r2SCAN+rVV10 gives the etch step (*O)3Ti(OH) + HCl(g) → (*O)3TiCl + H2O(g) (HCl replacing OH; Ti in place of the reacting Si atom) on α-cristobalite SiO2(101) with 4.9 single silanols per nm² (1.63 nm² cell) (remark: the saddle covers only a later part of the step; so low a frequency is only rough) a transition-state imaginary frequency ν‡ (lower limit) of 88 1/cm.